First-principles data

Crystal, Space group, Theory, Result
WNi4P16, C2/c, r²SCAN, W 5d partial density of states at the Fermi level per eV per W atom 0.39; Ni 3d partial density of states at the Fermi level per eV per Ni atom 0.62; P 3p partial density of states at the Fermi level per eV per P atom 0.23
cubic Np3As4, "I-43d, #220", r²SCAN, Np 6d partial density of states at the Fermi level per eV per Np atom 0.23; Np 5f partial density of states at the Fermi level per eV per Np atom 0.84; As 4s partial density of states at the Fermi level per eV per As atom 0.012; As 4p partial density of states at the Fermi level per eV per As atom 0.39
orthorhombic YAl2Sn2, "Cmcm, #63", r²SCAN, Y 4d partial density of states at the Fermi level per eV per Y atom 0.49; Al 3p partial density of states at the Fermi level per eV per Al atom 0.19; Sn 5s partial density of states at the Fermi level per eV per Sn atom 0.067; Sn 5p partial density of states at the Fermi level per eV per Sn atom 0.37
hexagonal Sc3Pt2CuIn3, "P-62m, #189", r²SCAN, Sc 3d partial density of states at the Fermi level per eV per Sc atom 0.58; Pt 5d partial density of states at the Fermi level per eV per Pt atom 0.12; Cu 3d partial density of states at the Fermi level per eV per Cu atom 0.042; In 5s partial density of states at the Fermi level per eV per In atom 0.020; In 5p partial density of states at the Fermi level per eV per In atom 0.29
filled skutterudite PrOs4P12, -, r²SCAN, Pr 5d partial density of states at the Fermi level per eV per Pr atom 0.084; Os 5d partial density of states at the Fermi level per eV per Os atom 0.33; P 3p partial density of states at the Fermi level per eV per P atom 0.24
tetragonal YPdIn5, "P4/mmm, #123", r²SCAN, Y 4d partial density of states at the Fermi level per eV per Y atom 0.55; Pd 4d partial density of states at the Fermi level per eV per Pd atom 0.22; In 5s partial density of states at the Fermi level per eV per In atom 0.11; In 5p partial density of states at the Fermi level per eV per In atom 0.27
cubic Ni5PdTe8, "F-43m, #216", r²SCAN, Ni 3d partial density of states at the Fermi level per eV per Ni atom 0.60; Pd 4d partial density of states at the Fermi level per eV per Pd atom 0.25; Te 5s partial density of states at the Fermi level per eV per Te atom 0.041; Te 5p partial density of states at the Fermi level per eV per Te atom 0.43
cubic MgZrAuZn, "F-43m, #216", r²SCAN, Zr 4d partial density of states at the Fermi level per eV per Zr atom 0.85; Au 5d partial density of states at the Fermi level per eV per Au atom 0.11; Zn 3d partial density of states at the Fermi level per eV per Zn atom 0.008
monoclinic Cu5Zn2Ga2, "C2/m, #12", r²SCAN, Cu 3d partial density of states at the Fermi level per eV per Cu atom 0.091; Zn 3d partial density of states at the Fermi level per eV per Zn atom 0.009; Ga 4s partial density of states at the Fermi level per eV per Ga atom 0.069; Ga 4p partial density of states at the Fermi level per eV per Ga atom 0.43
Y5CoTe2, Pnma, r²SCAN+rVV10, Y 4d partial density of states at the Fermi level per eV per Y atom 0.72; Co 3d partial density of states at the Fermi level per eV per Co atom 0.33; Te 5s partial density of states at the Fermi level per eV per Te atom 0.011; Te 5p partial density of states at the Fermi level per eV per Te atom 0.064
Hf2V4Ga3N3, C2/c, r²SCAN, Hf 5d partial density of states at the Fermi level per eV per Hf atom 0.32; V 3d partial density of states at the Fermi level per eV per V atom 0.89; Ga 4s partial density of states at the Fermi level per eV per Ga atom 0.026; Ga 4p partial density of states at the Fermi level per eV per Ga atom 0.11; N 2p partial density of states at the Fermi level per eV per N atom 0.073
Eu3Rh, Pnma, r²SCAN, Eu 5d partial density of states at the Fermi level per eV per Eu atom 0.52; Eu 4f partial density of states at the Fermi level per eV per Eu atom 0.42; Rh 4d partial density of states at the Fermi level per eV per Rh atom 0.29
CaY2CuAu2In3, Amm2, r²SCAN, Ca 3d partial density of states at the Fermi level per eV per Ca atom 0.40; Y 4d partial density of states at the Fermi level per eV per Y atom 0.72; Cu 3d partial density of states at the Fermi level per eV per Cu atom 0.063; Au 5d partial density of states at the Fermi level per eV per Au atom 0.059; In 5s partial density of states at the Fermi level per eV per In atom 0.038; In 5p partial density of states at the Fermi level per eV per In atom 0.40
monoclinic Rb2MgU2Se6, "C2/m, #12", r²SCAN+rVV10, U 6d partial density of states at the Fermi level per eV per U atom 0.056; U 5f partial density of states at the Fermi level per eV per U atom 1.06; Se 4p partial density of states at the Fermi level per eV per Se atom 0.049
rhombohedral YNiCuAl, "R3m, #160", r²SCAN, Y 4d partial density of states at the Fermi level per eV per Y atom 0.71; Ni 3d partial density of states at the Fermi level per eV per Ni atom 0.49; Cu 3d partial density of states at the Fermi level per eV per Cu atom 0.097; Al 3p partial density of states at the Fermi level per eV per Al atom 0.57
tetragonal BaAu6Ge2, "P4/mmm, #123", r²SCAN, Ba 5d partial density of states at the Fermi level per eV per Ba atom 0.31; Au 5d partial density of states at the Fermi level per eV per Au atom 0.088; Ge 4s partial density of states at the Fermi level per eV per Ge atom 0.092; Ge 4p partial density of states at the Fermi level per eV per Ge atom 0.34
tetragonal AgAu14Al, "P4/mmm, #123", r²SCAN, Ag 4d partial density of states at the Fermi level per eV per Ag atom 0.045; Au 5d partial density of states at the Fermi level per eV per Au atom 0.11; Al 3p partial density of states at the Fermi level per eV per Al atom 0.56
tetragonal Ru2AuGa3, "P4/mmm, #123", r²SCAN, Ru 4d partial density of states at the Fermi level per eV per Ru atom 0.36; Au 5d partial density of states at the Fermi level per eV per Au atom 0.083; Ga 4s partial density of states at the Fermi level per eV per Ga atom 0.069; Ga 4p partial density of states at the Fermi level per eV per Ga atom 0.14
HfZrTiNi2Pd2As4, Pm, r²SCAN, Hf 5d partial density of states at the Fermi level per eV per Hf atom 0.14; Zr 4d partial density of states at the Fermi level per eV per Zr atom 0.16; Ti 3d partial density of states at the Fermi level per eV per Ti atom 0.35; Ni 3d partial density of states at the Fermi level per eV per Ni atom 0.15; Pd 4d partial density of states at the Fermi level per eV per Pd atom 0.054; As 4s partial density of states at the Fermi level per eV per As atom 0.004
rhombohedral SrAu6Ge3, "R3, #146", r²SCAN, Sr 4d partial density of states at the Fermi level per eV per Sr atom 0.49; Au 5d partial density of states at the Fermi level per eV per Au atom 0.11; Ge 4s partial density of states at the Fermi level per eV per Ge atom 0.062; Ge 4p partial density of states at the Fermi level per eV per Ge atom 0.60
tetragonal Ca2Ag3AuGa4, "P-4m2, #115", r²SCAN, Ca 3d partial density of states at the Fermi level per eV per Ca atom 0.42; Ag 4d partial density of states at the Fermi level per eV per Ag atom 0.068; Au 5d partial density of states at the Fermi level per eV per Au atom 0.12; Ga 4s partial density of states at the Fermi level per eV per Ga atom 0.051; Ga 4p partial density of states at the Fermi level per eV per Ga atom 0.56
CuAgAuAl, F-43m, r²SCAN, Cu 3d partial density of states at the Fermi level per eV per Cu atom 0.094; Ag 4d partial density of states at the Fermi level per eV per Ag atom 0.050; Au 5d partial density of states at the Fermi level per eV per Au atom 0.077; Al 3p partial density of states at the Fermi level per eV per Al atom 0.40
orthorhombic KV4O10, "Cmcm, #63", r²SCAN+U, V 3d partial density of states at the Fermi level per eV per V atom 0.44; O 2p partial density of states at the Fermi level per eV per O atom 0.027
monoclinic TlCoMnSe3, "P2_1/m, #11", r²SCAN, Tl 6s partial density of states at the Fermi level per eV per Tl atom 0.017; Tl 6p partial density of states at the Fermi level per eV per Tl atom 0.075; Co 3d partial density of states at the Fermi level per eV per Co atom 0.18; Mn 3d partial density of states at the Fermi level per eV per Mn atom 0.17; Se 4p partial density of states at the Fermi level per eV per Se atom 0.15
tetragonal Ni5SiBi, "P4/mmm, #123", r²SCAN, Ni 3d partial density of states at the Fermi level per eV per Ni atom 0.50; Si 3p partial density of states at the Fermi level per eV per Si atom 0.11; Bi 6s partial density of states at the Fermi level per eV per Bi atom 0.033; Bi 6p partial density of states at the Fermi level per eV per Bi atom 0.49
orthorhombic Ca6Ag5Sn, "Immm, #71", r²SCAN, Ca 3d partial density of states at the Fermi level per eV per Ca atom 0.51; Ag 4d partial density of states at the Fermi level per eV per Ag atom 0.028; Sn 5s partial density of states at the Fermi level per eV per Sn atom 0.016; Sn 5p partial density of states at the Fermi level per eV per Sn atom 0.49
orthorhombic YMgInGa, "Pmmm, #47", r²SCAN, Y 4d partial density of states at the Fermi level per eV per Y atom 0.54; In 5s partial density of states at the Fermi level per eV per In atom 0.030; In 5p partial density of states at the Fermi level per eV per In atom 0.23; Ga 4s partial density of states at the Fermi level per eV per Ga atom 0.030; Ga 4p partial density of states at the Fermi level per eV per Ga atom 0.21
VFeRu, P-3m1, r²SCAN, V 3d partial density of states at the Fermi level per eV per V atom 0.74; Fe 3d partial density of states at the Fermi level per eV per Fe atom 0.37; Ru 4d partial density of states at the Fermi level per eV per Ru atom 0.25
orthorhombic WRhPt2, "Pmmn, #59", r²SCAN, W 5d partial density of states at the Fermi level per eV per W atom 0.75; Rh 4d partial density of states at the Fermi level per eV per Rh atom 0.81; Pt 5d partial density of states at the Fermi level per eV per Pt atom 0.35
orthorhombic Zr2Rh5Si, "Pbam, #55", r²SCAN, Zr 4d partial density of states at the Fermi level per eV per Zr atom 0.15; Rh 4d partial density of states at the Fermi level per eV per Rh atom 0.54; Si 3p partial density of states at the Fermi level per eV per Si atom 0.14
orthorhombic Sc5Pt6In, "Immm, #71", r²SCAN, Sc 3d partial density of states at the Fermi level per eV per Sc atom 0.44; Pt 5d partial density of states at the Fermi level per eV per Pt atom 0.24; In 5s partial density of states at the Fermi level per eV per In atom 0.081; In 5p partial density of states at the Fermi level per eV per In atom 0.47
tetragonal Zr4AlGe, "I422, #97", r²SCAN, Zr 4d partial density of states at the Fermi level per eV per Zr atom 0.86; Al 3p partial density of states at the Fermi level per eV per Al atom 0.37; Ge 4s partial density of states at the Fermi level per eV per Ge atom 0.008; Ge 4p partial density of states at the Fermi level per eV per Ge atom 0.14